At the r2SCAN+rVV10 level, P2Te3 (P21/c) shows a lattice thermal conductivity in its best direction at 300 K by the Boltzmann equation in r2SCAN of 2.72 W/(m K). According to r2SCANh, MgHg2O3 (Cmc21) has a theoretical least direct gap of 0.63 eV, a density of 8.59 g/cm³ and an energy above competing phases of 158 meV/atom. At the r²SCAN level, Ba3Rh(CN)3 (P63/m) shows a density of 4.55 g/cm³, an energy above competing phases of -94 meV/atom and a cohesive energy of 5.62 eV/atom. At the r²SCAN level, AuInTe2 (C2/c) shows an electronic permittivity by r2SCAN of 9.84. According to r²SCAN, the (010) surface of MgC4N2H4Cl2 (Cmmm) has a surface energy of 0.1 J/m2. At the r2SCAN+rVV10 level, Mg3Se2S (Cc) shows a lattice thermal conductivity in its best direction at 300 K by the Boltzmann equation in r2SCAN of 13.39 W/(m K). At the time-dependent r2SCAN level, MnIrS4 (P21/c) shows a main peak of electron energy loss by TDDFT of 25.5 eV. At the Boltzmann equation in r2SCAN, with S's mass set to 127.6 level, Cs2S2 (dicesium disulfide) (Immm) (temperature: 300, mass of: S, mass: 127.6) shows a share of the lattice thermal conductivity that is tunnelling between modes at 300 K by the Boltzmann equation in r2SCAN, with one element's mass changed of 6.58 %, a share of the heat-carrying phonons' scattering that is by four-phonon collisions at 300 K by the Boltzmann equation in r2SCAN, with one element's mass changed of 15.1 %, a free path beyond which half of the heat is carried at 300 K by the Boltzmann equation in r2SCAN, with one element's mass changed of 16.3 nm, a lattice thermal conductivity along a at 300 K by the Boltzmann equation in r2SCAN, with one element's mass changed of 1.35 W/(m K), a lattice thermal conductivity along b at 300 K by the Boltzmann equation in r2SCAN, with one element's mass changed of 0.70 W/(m K) and a lattice thermal conductivity along c at 300 K by the Boltzmann equation in r2SCAN, with one element's mass changed of 0.73 W/(m K). According to r2SCAN+rVV10, CaAl2P2 (P63/mmc) has a formation energy of -0.9 eV/atom. At the HSE06+D3 level, ZrSnSe4 (Imm2) (temperature: 300) shows a lattice thermal conductivity in its best direction at 300 K by the Boltzmann equation in HSE06 of 5.82 W/(m K), a mean lattice thermal conductivity with one isotope of each element at 300 K by the Boltzmann equation in HSE06 of 3.76 W/(m K), a share of the heat-carrying phonons' scattering that is by four-phonon collisions at 300 K by the Boltzmann equation in HSE06 of 9.0 %, a free path beyond which half of the heat is carried at 300 K by the Boltzmann equation in HSE06 of 28.0 nm, a lattice thermal conductivity along a at 300 K by the Boltzmann equation in HSE06 of 5.82 W/(m K) and a lattice thermal conductivity along b at 300 K by the Boltzmann equation in HSE06 of 4.02 W/(m K). At the r2SCAN+U level, MnSn2O6 (Pbcn) shows a theoretical band gap of 2.0 eV. At the r²SCAN level, FePt8 (I4/mmm) shows a resistivity times mean free path of 7.4 10⁻¹⁶ Ω m², a resistivity times mean free path, along the best axis of 6.9 10⁻¹⁶ Ω m², a resistivity times mean free path, along the worst axis of 7.7 10⁻¹⁶ Ω m² and a spin polarisation of the current, negative for the minority spin of 14 %. According to r2SCAN+rVV10, NaIn2Ga (P4/mmm) has a ratio of the second-greatest to the greatest of the three principal plasma energies of 0.96, a share of sunlight that a flat surface absorbs of 13 %, a transmittance of daylight through a film 10 nm thick of 19 %, a plasmonic quality −ε1/ε2 at 633 nm of 2.07, a reflectance at 633 nm of 87 % and a contrast of the reflectance between polarisations at 633 nm of 1 points. At the r2SCAN+rVV10 level, Ca3SnTe4 (R-3m) shows a magnetic moment of 0.0 μB/atom. According to r²SCAN, V4C3H (R-3m) has a resistivity at 300 K of a square wire 8 nm wide in r2SCAN, with any correction for spin-orbit coupling of 33.0 μΩ cm, a Drude lifetime of the electrons at 300 K in r2SCAN, with any correction for spin-orbit coupling of 25.2 fs, a phonon-limited resistivity at 77 K by Ziman's formula in r2SCAN, with any correction for spin-orbit coupling of 1.26 μΩ cm, a plasma energy in r2SCAN, with any correction for spin-orbit coupling of 2.87 eV, a rise of the phonon-limited resistivity with temperature at 300 K in r2SCAN, with any correction for spin-orbit coupling of 0.471 % per K and a ratio of the highest to the lowest resistivity by direction in r2SCAN, with any correction for spin-orbit coupling of 2.88. At the PBEsol level, Mg2TiIn4 (Cmmm) shows a bulk modulus of 57 GPa.